Calculated properties

Ba2YV2F11 (space group P3_2) / HSE / sizes of the largest moments within atomic spheres (V): 2.24 μB
SrMgZn11 (space group C2/m) / r²SCAN / states at the Fermi level per eV per atom of its element (Sr 4d): 0.71 / states at the Fermi level per eV per atom of its element (Zn 3d): 0.006
Ca2BiPtO6 (space group P2_1/c) / r²SCAN / mean Bader charge (Ca): 1.61 e / mean Bader charge (Bi): 2.12 e / mean Bader charge (Pt): 1.63 e / mean Bader charge (O): -1.16 e
La4Ag3Zn (space group Pmm2) / r²SCAN / bulk modulus: 48 GPa
ScNbFe2 (space group P4/mmm) / r²SCAN / electrons per atom (filled shells, Sc 3d): 1.9 / band centre from the Fermi level (filled shells, Sc 3d): -1.73 eV / electrons per atom (filled shells, Nb 4d): 4.4 / band centre from the Fermi level (filled shells, Nb 4d): -2.64 eV / electrons per atom (filled shells, Fe 3d): 6.9 / band centre from the Fermi level (filled shells, Fe 3d): -1.65 eV
Rb2CrU3O12 (space group R-3m) / r2SCAN+U / effective density of valence states at 300 K: 1.3e+20 per cm³ / distance to the next valence band of its spin: 0.00 eV / distance to the valence top of the other spin: 0.25 eV
Pd2PtAl (space group I4/mcm) / r²SCAN / field gradient Vzz (Pd): 4.85 ×10²¹ V/m² / field gradient's asymmetry (Pd): 0.84 / quadrupole coupling size (Pd): 77.4 MHz / highest NQR line (Pd): 21.0 MHz / field gradient Vzz (Al): -1.07 ×10²¹ V/m² / field gradient's asymmetry (Al): 0.00
UO2(C2O4)·3H2O (space group P2_1/c) / r2SCAN+rVV10 / elastic constant (C44): 5.9 GPa / elastic constant (C55): 22.6 GPa / elastic constant (C66): 3.7 GPa / elastic constant (C15): 10.0 GPa / elastic constant (C25): 8.8 GPa / elastic constant (C35): 15.0 GPa
NaAg2AsO4 (space group I-42m) / r²SCAN / energy of formation: -1.09 eV/atom
Ba8SrAu5 (space group C2/m) / r²SCAN / magnetisation: 0.005 T / spin polarisation at Fermi level: 0.0 %
MgMnBr4 (space group P2/m) / r2SCAN+U+rVV10 shifted to the HSE06 gap / refractive index at 589 nm (along c): 1.90 / refractive index at 589 nm (along b): 1.94 / refractive index at 589 nm (along a): 1.94
LaMgAgIn (space group F-43m) / r²SCAN / reflectance (450 nm): 55 % / reflectance (550 nm): 58 % / reflectance (633 nm): 63 % / reflectance (650 nm): 63 %
C16H12N2 (space group P2_1/c) / HSE / calculated least direct gap: 2.95 eV / calculated band gap with spin-orbit coupling: 2.95 eV
CaPt2GaGe (space group P4/nmm) / r²SCAN / energy of formation: -0.87 eV/atom
Mg2Ti3O8 (space group C2/m) / r²SCAN / distance to the next valence band: 0.23 eV
FePt4 (space group I4/m) / r²SCAN (remark: metallic, and in good metals electrons carry most of the heat) / electronic thermal conductivity by Wiedemann Franz at 300 K (PBEsol): 22 W/(m K) / bulk over shear modulus: 3.24 / longitudinal sound speed: 4.32 km/s / transverse sound speed: 2.02 km/s / mean sound speed: 2.27 km/s / Debye temperature: 275 K / minimum lattice thermal conductivity: 0.77 W/(m K)
Cs2Gd2SeS3 (space group P3m1) / r2SCAN+rVV10 / energy above hull: 3 meV/atom / cohesive energy: 4.86 eV/atom / density: 5.23 g/cm³
BaCeI2Br2 (space group C2/c) / r2SCAN+U / electrons per atom (filled shells, I 5p): 5.5 / band centre from the valence band top (filled shells, I 5p): -4.52 eV / electrons per atom (filled shells, Br 4p): 5.6 / band centre from the valence band top (filled shells, Br 4p): -5.40 eV
Rh2GeBi (space group Pmc2_1) / r²SCAN / volume: 18.2 Å³/atom
CaZrSiO5 (space group C2/c) / r²SCAN / volume: 12.8 Å³/atom
AgGe2SbTe4 (space group Fmm2) / r2SCAN+rVV10 / energy of formation: -0.05 eV/atom
Sc4Mg5Co2 (space group P2/m) / r²SCAN / resistivity times mean free path along worst axis: 34.3 ×10⁻¹⁶ Ω m²
La2PdAu (space group P2_1/m) / r²SCAN / field gradient Vzz (Pd): 6.41 ×10²¹ V/m² / field gradient's asymmetry (Pd): 0.40 / quadrupole coupling size (Pd): 102 MHz / highest NQR line (Pd): 29.8 MHz
Na5InO4 (space group Pmmn) / r2SCAN shifted to the HSE06 gap / refractive index at 589 nm (along a): 1.73 / refractive index at 589 nm (along b): 1.75 / refractive index at 589 nm (along c): 1.72